Simulation summary

formula, symmetry, case, method, remark, electron effective mass [electron masses]
Rb2Li2PbO4, C2/m, -, DFT (r2SCAN), -, 0.47
LiScI4, C2/m, "sheet, 4 layers", r2SCAN+D3(BJ), doubtful, 0.83
KMnCl3, P21/m, -, HISS, not the ground state, 0.47
ordered In0.2Al0.8As0.4Sb0.6, Cm, -, DFT (r2SCAN), -, 0.27
Ti2SiO6, Cc, -, DFT-PBEsol, doubtful, 2.49
Ta2VO6, P-31m, -, LDA+U, doubtful, 1.33
BaCa2Br6, P-31m, -, vdW-DF2, -, 0.34
Ga4NP2Sb, Fmm2, -, DFT (r2SCAN), doubtful, 0.19
CaMgZn2Se4, Amm2, -, MGGAC, -, 0.24
LaY3O6, Cm, -, hybrid DFT (HSE06), -, 1.25
HfSSe, C2/m, "two-dimensional crystal, 2-layer-thick film", HSE06+D3(BJ), -, 0.37
ordered Cd0.5Hg0.5VO3, P1, -, DFT (LDA), -, 0.62
YScTa2Ir4Sb3P, Pm, -, DFT-PBEsol, -, 0.63
scandium niobate, I4_1/a, -, LAK, -, 1.89
In2Po5, C2/m, -, r2SCAN+D3(BJ), -, 0.09
La2GeI2, P-3m1, -, r2SCAN+rVV10, -, 0.36
ordered In0.25Al0.625Ga0.125Sb0.25As0.75, Fmm2, -, DFT (r2SCAN), -, 0.11
Al3AsSb2, I-4m2, -, DFT (r2SCAN), -, 0.19
TeAsCl, P63mc, "sheet, 1 layer", DFT (LDA), -, 0.15
ordered In0.6Al0.4P, C2, -, MS0, doubtful, 0.37
ordered In0.8Al0.2Sb, I-4m2, -, DFT (r2SCAN), -, 0.03
Ge2Bi2Se5, P-3m1, -, rev-vdW-DF2, -, 0.14
RbMgBi, P4/nmm, -, DFT-PBEsol, -, 0.06
ordered FeSbSe0.25S0.75, P1, -, DFT-PBEsol, -, 0.91
Tl2ReBr6, C2/m, -, HSEsol, not the ground state, 0.75
LiBa2AgP2, P-6m2, -, DFT-PBEsol, -, 0.46
Al5P2AsSb2, R3m, -, DFT-PBEsol, doubtful: the gap is so narrow that the bands may be inverted, 0.34
gallium(II) sulfide, C2/m, -, HSE06+D3(BJ), -, 0.32
Cu3InTiSe4, P-43m, -, DFT (LDA), -, 0.81
ZnCd5Se3Te2S, Pm, -, HLE17, -, 0.15
BaAu2SnS4, I222, -, MS0, -, 0.42
ordered W0.5Mo0.5STe, Pm, -, GLLB-SC, doubtful, 0.90